DFT results

Compound	Symmetry	System	Functional	N(E) within ~0.4 eV of E$_{F}$ [states/eV per atom]
Sc$_{2}$HfN$_{3}$ (scandium hafnium nitride)	P$\bar{3}$m1, no. 164	P-on-N substitution (PN) (next to 3 Hf and 3 Sc), 1 out of 12	HSEsol	0.147
WVO$_{4}$ (tungsten vanadium oxide)	I4$_{1}$md, no. 109	-	r2SCAN	0.353
In-Sn compound In$_{7}$Sn$_{2}$	P$\bar{3}$1m, no. 162	Pb-on-Sn substitution (PbSn), 1 out of 6	PBEsol	0.471
TiNb$_{5}$Ge$_{3}$ (titanium niobium germanide)	R3, no. 146	-	optB88-vdW	0.599